formula & system & theory & remark & ΔE_rxn for the ligand-uptake step [eV] \\
\hline
fluorinated monoclinic ZrO2(-111) surface at a F coverage of 18.0 nm⁻² & reaction Zr(CH3COO)2* + F* + CH3COOH(g) → Zr(CH3COO)3* + HF(g) at a top Zr atom (originally bonded to 6 F; already out on the surface, 6.4 Å from its lattice site), 1.33 nm² supercell with the surface rebuilt & RPBE//r2SCAN+rVV10 & not checked against measurements; includes a rearrangement of the surface; the surface has many rebuilt forms, and lower ones may exist; the surface is metastable, as it has a lower form & -0.20 \\